Simulation summary

formula, system, theory, remark, charge state stable throughout the band gap of In0.5Ga0.5As [e]
V_Ga near the Al2O3/In0.5Ga0.5As(001) interface with As termination, "5.4 Å from interface 1 toward the In0.5Ga0.5As bulk, top As-terminated (001) In0.5Ga0.5As/Al2O3 boundary, bonds to 4 As", hybrid DFT (HSE06), one site in one model; shallow levels aren't counted; the defect moves or rebonds away from this site, 1